Calculated properties

Compound & Symmetry & Case & Method & Remark & Result \\
\hline
hydrogen-free silicon oxycarbide glass with 9 atomic percent carbon (simulated as Si$_{42}$C$_{10}$O$_{64}$) & - & reaction Si-C + CH3OH → Si-OCH3 + H-C of one molecule with one Si-C bond, at one 1.95 Å bond picked as typical, with the attacked Si bonded to 2 O and 2 C, and the leaving C to 4 Si at angles of 96°, 103° and 127° to the bond, in the product & r2SCAN+rVV10 & the glass is a bond-switching model & QTAIM charge of the attacked Si center 3.12 e; leaving C Bader charge -2.12 e; net atomic charge of the molecule's O from Bader analysis -1.40 e; AIM charge on the hydrogen atom being transferred 0.11 e \\
3C-SiC & F-43m & Rh on Si's site, 3C polytype, charge -1, spin 1, about Cs symmetry, nucleus: C with 4 Si at 1.87 to 1.89 Å, 4.78 Å from the atom with the most spin, mean of 4 alike & HSE06 & the ground state is unsure & isotropic ¹³C hyperfine coupling constant 13.1 MHz; b(¹³C) (where A∥ = a + 2b) 0.89 MHz; N↑ − N↓ in the atom's Voronoi cell 0.019 electrons; integrated s spin density inside the atomic PAW sphere 0.004 electrons; PAW-sphere p spin population of the atom 0.009 electrons \\
antiferrodistortive strontium titanium oxide & - & Ti-site Os (Os$_{\mathrm{Ti}}$), net spin 0 μB at charge +4 and 1 μB at charge +3 & r2SCAN + one-dimensional multiphonon theory with HSE06 coupling & the carrier changes its orbital on the way; depends on the cell's size; may include a distortion of the host itself; from an extrapolated curve; other routes probably dominate; such values missed their lab check badly, and real capture can be far faster & electron capture cross-section σ$_{n}$ at 300 K via direct multiphonon emission, defect charge q = +4 before capture 8.5e-21 cm² \\
orthorhombic hafnium dioxide (HfO$_{2}$) & Pca2$_{1}$ & complex of Hf-site Zr and a native O interstitial (Zr$_{\mathrm{Hf}}$–O$_{\mathrm{i}}$), charge +1, spin 1/2, about C1 symmetry, nucleus: Hf with 7 O at 2.03 to 2.25 Å, 4.56 Å from the atom with the most spin & HSE06 & this charge is never the stable one; the electron may be partly the host's own; the isotropic part lacks core polarization & Hf-177 isotropic HFCC 4.98 MHz; ¹⁷⁷Hf anisotropic hyperfine parameter b (A∥ = a + 2b) 0.85 MHz \\